* amorphous InGaZnO4 of low density (5.24 g/cm³), Ga atom (bonded to 4 O; 3.30 Å from the defect) at interstitial H (charge +1; as a hydroxyl; nearest metals Zn at 2.5 Å, Zn at 2.5 Å, In at 2.8 Å, In at 2.8 Å and Ga at 2.9 Å): HSE06 on r2SCAN geometries (remark: such values missed their lab check; a learned potential made the glass; includes a lasting rearrangement of the glass) ⁷¹Ga QCC (C_Q) 17.8 MHz